Relaxed structures from a DFT study of the (10-16)[1-210] symmetric tilt grain boundary in hcp Ti

They can include metastable forms and reference structures, such as a clean host or a free molecule. Learned potentials proposed many of the starting structures, and made any amorphous part.

One form of the boundary (Ti70), relaxed in r2SCAN:
70
Lattice="2.9357 0 0 0 15.944 0 0 0 25.88" pbc="T T T"
Ti 1.178 2.541 0.076
Ti 2.779 12.033 0.254
Ti 2.726 4.84 0.811
Ti 1.33 7.352 1.176
Ti 1.158 14.491 1.15
Ti 2.675 1.014 1.996
Ti 2.801 9.616 2.104
Ti 1.32 12.139 2.659
Ti 1.284 3.489 3.042
Ti 2.785 6.033 3.171
Ti 2.692 14.444 3.566
Ti 1.2 1.142 4.432
Ti 1.325 8.252 4.387
Ti 2.766 10.672 4.54
Ti 1.33 5.677 5.428
Ti 1.213 12.81 5.703
Ti 2.777 3.245 5.884
Ti 2.643 15.232 5.944
Ti 1.303 10.067 6.811
Ti 2.828 7.566 7.052
Ti 1.442 1.187 7.32
Ti 1.462 5.003 7.941
Ti 0.893 14.437 8.138
Ti 2.526 12.077 8.228
Ti 0.09 2.767 8.939
Ti 0.026 9.634 9.211
Ti 1.466 7.243 9.67
Ti 2.119 0.13 9.837
Ti 0.03 4.9 10.511
Ti 0.231 13.512 10.606
Ti 1.573 11.163 11.239
Ti 1.548 2.367 11.356
Ti 0.078 8.677 11.717
Ti 0.391 15.832 12.253
Ti 1.574 6.322 12.525
Ti 1.758 13.404 13.016
Ti 0.157 3.911 13.194
Ti 0.209 11.104 13.751
Ti 1.778 1.454 14.09
Ti 1.606 8.592 14.116
Ti 0.261 14.93 14.936
Ti 0.135 6.328 15.044
Ti 1.616 3.805 15.599
Ti 1.652 12.455 15.982
Ti 0.151 9.911 16.111
Ti 0.244 1.5 16.506
Ti 1.611 7.692 17.327
Ti 1.736 14.802 17.372
Ti 0.17 5.272 17.48
Ti 1.606 10.267 18.368
Ti 1.723 3.134 18.642
Ti 0.159 12.699 18.824
Ti 0.293 0.712 18.884
Ti 1.633 5.877 19.751
Ti 0.108 8.378 19.992
Ti 1.494 14.757 20.26
Ti 1.474 10.941 20.881
Ti 2.043 1.507 21.078
Ti 0.41 3.867 21.168
Ti 2.846 13.177 21.879
Ti 2.91 6.31 22.151
Ti 1.47 8.701 22.61
Ti 0.817 15.814 22.777
Ti 2.705 2.432 23.546
Ti 2.906 11.044 23.451
Ti 1.362 4.781 24.179
Ti 1.387 13.577 24.296
Ti 2.858 7.267 24.657
Ti 2.545 0.112 25.193
Ti 1.362 9.622 25.465

One form of the boundary (Ti68), relaxed in r2SCAN:
68
Lattice="2.9357 0 0 0 15.944 0 0 0 25.1599" pbc="T T T"
Ti 1.14 0.64 0.129
Ti 2.44 10.202 0.537
Ti 2.546 3.153 0.762
Ti 1.091 12.595 1.295
Ti 0.935 5.561 1.507
Ti 2.687 15.045 2.07
Ti 2.386 7.933 2.258
Ti 1.104 1.574 2.654
Ti 0.886 10.381 3.034
Ti 2.252 4.073 3.486
Ti 2.514 12.757 3.722
Ti 0.821 6.536 4.323
Ti 1.375 15.317 4.484
Ti 2.262 8.858 4.932
Ti 2.787 1.722 4.987
Ti 0.717 4.586 5.926
Ti 1.674 11.317 6.007
Ti 0.109 13.695 6.248
Ti 2.022 2.725 7.216
Ti 0.633 0.318 7.329
Ti 2.072 6.78 7.325
Ti 0.53 9.273 7.278
Ti 1.772 14.031 8.486
Ti 0.514 4.565 8.683
Ti 0.375 11.571 8.714
Ti 1.857 1.852 9.556
Ti 1.949 9.104 9.629
Ti 0.506 6.711 10.176
Ti 0.319 15.479 10.343
Ti 1.892 12.918 10.884
Ti 1.976 4.271 11.174
Ti 0.506 10.554 11.622
Ti 0.419 1.812 11.948
Ti 1.971 8.1 12.276
Ti 1.796 15.305 12.709
Ti 0.496 5.742 13.117
Ti 0.39 12.791 13.342
Ti 1.845 3.349 13.875
Ti 2.001 10.383 14.087
Ti 0.249 0.899 14.65
Ti 0.55 8.011 14.838
Ti 1.832 14.37 15.234
Ti 2.05 5.564 15.614
Ti 0.683 11.871 16.066
Ti 0.422 3.187 16.302
Ti 2.115 9.408 16.903
Ti 1.561 0.627 17.064
Ti 0.674 7.086 17.512
Ti 0.149 14.222 17.567
Ti 2.218 11.358 18.506
Ti 1.262 4.627 18.587
Ti 2.826 2.249 18.828
Ti 0.913 13.219 19.796
Ti 2.406 6.671 19.857
Ti 0.864 9.164 19.905
Ti 2.303 15.626 19.909
Ti 1.163 1.913 21.066
Ti 2.561 4.373 21.294
Ti 2.422 11.379 21.263
Ti 1.078 14.092 22.136
Ti 0.987 6.84 22.209
Ti 2.429 9.233 22.756
Ti 2.617 0.465 22.923
Ti 1.044 3.026 23.464
Ti 0.96 11.673 23.754
Ti 2.43 5.39 24.202
Ti 2.516 14.132 24.528
Ti 0.965 7.844 24.856

One form of the boundary (Ti80), relaxed in r2SCAN:
80
Lattice="2.9357 0 0 0 15.944 0 0 0 29.7083" pbc="T T T"
Ti 0.858 11.217 0.185
Ti 0.873 4.049 0.448
Ti 2.373 13.663 1.017
Ti 2.343 6.518 1.147
Ti 0.87 0.117 1.748
Ti 0.881 8.855 1.956
Ti 2.329 2.562 2.448
Ti 2.31 11.421 2.623
Ti 0.876 5.012 3.08
Ti 0.971 13.732 3.572
Ti 2.354 7.423 4.146
Ti 2.342 0.248 4.214
Ti 0.822 9.883 4.375
Ti 0.843 2.722 4.876
Ti 2.349 5.034 5.376
Ti 2.605 12.105 5.556
Ti 0.766 14.76 6.308
Ti 2.124 9.246 6.544
Ti 2.28 1.274 6.779
Ti 0.701 6.788 7.015
Ti 1.799 4.133 7.767
Ti 2.054 13.006 7.946
Ti 0.625 10.694 8.447
Ti 0.646 1.911 8.948
Ti 2.062 8.22 9.109
Ti 2.05 15.395 9.177
Ti 0.497 5.76 9.75
Ti 0.592 12.984 10.243
Ti 2.093 3.449 10.7
Ti 2.074 10.534 10.875
Ti 0.587 0.883 11.367
Ti 0.598 8.089 11.575
Ti 2.061 14.49 12.176
Ti 2.031 5.691 12.306
Ti 0.595 12.021 12.875
Ti 0.61 3.245 13.137
Ti 2.062 9.578 13.564
Ti 2.052 0.822 13.856
Ti 0.584 7.15 14.321
Ti 0.594 14.338 14.613
Ti 2.078 4.727 15.04
Ti 2.063 11.895 15.302
Ti 0.563 2.281 15.871
Ti 0.593 9.426 16.001
Ti 2.066 15.827 16.602
Ti 2.055 7.089 16.81
Ti 0.607 13.382 17.302
Ti 0.625 4.523 17.477
Ti 2.06 10.932 17.934
Ti 1.965 2.212 18.427
Ti 0.582 8.521 19
Ti 0.594 15.696 19.068
Ti 2.113 6.061 19.229
Ti 2.093 13.222 19.73
Ti 0.586 10.91 20.231
Ti 0.331 3.839 20.41
Ti 2.169 1.184 21.162
Ti 0.812 6.698 21.398
Ti 0.656 14.67 21.633
Ti 2.234 9.156 21.869
Ti 1.137 11.811 22.621
Ti 0.882 2.938 22.801
Ti 2.311 5.25 23.301
Ti 2.29 14.033 23.802
Ti 0.886 0.549 24.031
Ti 0.874 7.724 23.963
Ti 2.439 10.184 24.605
Ti 2.344 2.96 25.097
Ti 0.843 12.495 25.554
Ti 0.861 5.41 25.729
Ti 2.348 15.061 26.221
Ti 2.338 7.855 26.429
Ti 0.875 1.454 27.03
Ti 0.905 10.253 27.16
Ti 2.341 3.923 27.729
Ti 2.325 12.699 27.992
Ti 0.873 6.366 28.418
Ti 0.884 15.122 28.71
Ti 2.352 8.794 29.175
Ti 2.341 1.606 29.467

The cleaved cell (Ti80, net moment 4.7 μB), relaxed in r2SCAN:
80
Lattice="2.9357 0 0 0 15.944 0 0 0 42.7083" pbc="T T F"
Ti 2.074 9.525 6.526
Ti 0.607 7.001 7.05
Ti 2.072 12.8 7.562
Ti 2.073 4.414 7.734
Ti 0.606 1.858 8.448
Ti 0.606 10.63 8.51
Ti 2.074 8.203 9.026
Ti 2.071 15.304 9.222
Ti 0.605 5.79 9.617
Ti 0.605 12.976 9.952
Ti 2.074 3.331 10.288
Ti 2.074 10.52 10.887
Ti 0.601 0.893 11.061
Ti 0.606 8.077 11.519
Ti 2.073 14.468 11.929
Ti 2.075 5.658 12.2
Ti 0.606 12.061 12.741
Ti 0.612 3.206 12.873
Ti 2.074 9.569 13.467
Ti 2.063 0.825 13.669
Ti 0.607 7.118 14.193
Ti 0.606 14.338 14.419
Ti 2.085 4.661 14.809
Ti 2.074 11.903 15.171
Ti 0.576 2.262 15.674
Ti 0.606 9.406 15.885
Ti 2.078 15.82 16.395
Ti 2.073 7.067 16.663
Ti 0.617 13.394 17.146
Ti 0.633 4.504 17.28
Ti 2.07 10.948 17.786
Ti 1.983 2.204 18.237
Ti 0.588 8.536 18.86
Ti 0.608 15.691 18.886
Ti 2.123 6.05 19.049
Ti 2.102 13.228 19.585
Ti 0.604 10.913 20.084
Ti 0.347 3.849 20.244
Ti 2.159 1.191 20.955
Ti 0.822 6.715 21.226
Ti 0.651 14.687 21.483
Ti 2.251 9.163 21.753
Ti 1.126 11.821 22.464
Ti 0.869 2.941 22.624
Ti 2.307 5.256 23.123
Ti 2.287 14.022 23.659
Ti 0.886 0.564 23.848
Ti 0.865 7.719 23.822
Ti 2.426 10.176 24.472
Ti 2.339 2.976 24.923
Ti 0.84 12.476 25.429
Ti 0.857 5.422 25.562
Ti 2.336 15.039 26.045
Ti 2.331 7.848 26.313
Ti 0.867 1.434 26.824
Ti 0.897 10.234 27.034
Ti 2.335 3.931 27.537
Ti 2.325 12.633 27.899
Ti 0.867 6.366 28.289
Ti 0.867 15.09 28.515
Ti 2.346 8.797 29.039
Ti 2.335 1.597 29.241
Ti 0.862 11.178 29.835
Ti 0.867 4.089 29.968
Ti 2.334 13.63 30.508
Ti 2.336 6.496 30.779
Ti 0.867 0.105 31.189
Ti 0.873 8.865 31.647
Ti 2.336 2.548 31.821
Ti 2.335 11.303 32.421
Ti 0.869 5.004 32.756
Ti 0.868 13.762 33.091
Ti 2.338 7.332 33.487
Ti 2.335 0.231 33.683
Ti 0.868 2.658 34.198
Ti 0.868 9.83 34.261
Ti 2.336 12.386 34.974
Ti 2.337 4.828 35.146
Ti 0.867 14.973 35.658
Ti 2.335 1.553 36.183

The cleaved cell (Ti80, net moment 1.8 μB), relaxed in r2SCAN:
80
Lattice="2.9357 0 0 0 15.944 0 0 0 42.7083" pbc="T T F"
Ti 2.066 2.035 6.931
Ti 2.07 9.436 7.213
Ti 0.598 15.548 7.505
Ti 0.601 6.863 7.757
Ti 2.068 12.927 8.248
Ti 2.069 4.277 8.531
Ti 0.599 1.853 9.224
Ti 0.601 10.627 9.176
Ti 2.068 8.177 9.704
Ti 2.066 15.295 9.833
Ti 0.601 5.773 10.379
Ti 0.6 12.932 10.654
Ti 2.069 3.363 11.201
Ti 2.069 10.513 11.568
Ti 0.596 0.904 11.953
Ti 0.601 8.072 12.219
Ti 2.07 14.443 12.687
Ti 2.071 5.655 12.934
Ti 0.602 12.031 13.462
Ti 0.607 3.196 13.646
Ti 2.07 9.556 14.173
Ti 2.059 0.79 14.407
Ti 0.604 7.12 14.93
Ti 0.604 14.315 15.149
Ti 2.082 4.68 15.595
Ti 2.072 11.883 15.898
Ti 0.573 2.252 16.438
Ti 0.601 9.4 16.609
Ti 2.077 15.798 17.143
Ti 2.072 7.06 17.407
Ti 0.616 13.369 17.876
Ti 0.633 4.495 18.034
Ti 2.066 10.924 18.519
Ti 1.98 2.192 18.992
Ti 0.598 8.514 19.597
Ti 0.608 15.679 19.628
Ti 2.128 6.036 19.806
Ti 2.106 13.208 20.315
Ti 0.596 10.896 20.82
Ti 0.353 3.819 20.989
Ti 2.17 1.177 21.71
Ti 0.824 6.643 21.985
Ti 0.662 14.668 22.206
Ti 2.249 9.102 22.447
Ti 1.16 11.807 23.183
Ti 0.884 2.924 23.388
Ti 2.322 5.228 23.922
Ti 2.297 14.025 24.375
Ti 0.894 0.548 24.593
Ti 0.881 7.685 24.559
Ti 2.445 10.141 25.177
Ti 2.353 2.944 25.698
Ti 0.854 12.451 26.11
Ti 0.872 5.379 26.345
Ti 2.351 15.043 26.765
Ti 2.346 7.812 27.032
Ti 0.883 1.436 27.622
Ti 0.915 10.206 27.728
Ti 2.351 3.892 28.371
Ti 2.34 12.64 28.547
Ti 0.884 6.324 29.048
Ti 0.883 15.122 29.22
Ti 2.364 8.77 29.746
Ti 2.351 1.593 30.06
Ti 0.88 11.166 30.484
Ti 0.885 4.01 30.79
Ti 2.351 13.606 31.123
Ti 2.353 6.472 31.495
Ti 0.885 0.075 32.07
Ti 0.892 8.877 32.313
Ti 2.354 2.439 32.897
Ti 2.355 11.271 33.004
Ti 0.887 4.956 33.488
Ti 0.886 13.719 33.522
Ti 2.359 7.385 34.164
Ti 2.353 0.074 34.48
Ti 0.888 9.955 34.95
Ti 0.886 2.711 35.221
Ti 2.354 12.537 35.49
Ti 2.354 5.149 35.777
